At the rev-vdW-DF2 level, the reaction SiH2Cl2* → SiH2Cl* + Cl* on Si-terminated PtSi(011) (axes b < a < c) precovered with 5.1 F per nm² (1.58 nm² cell) shows a chlorine-silicon distance in the activated complex (bond being broken) of 2.69 Å, a magnitude of the imaginary frequency at the transition state in the rigid-slab approximation of 126 cm⁻¹, a Bader charge on the adsorbate in the transition state (net) of -0.03 e and a zero-point energy correction to the forward activation energy of -0.01 eV.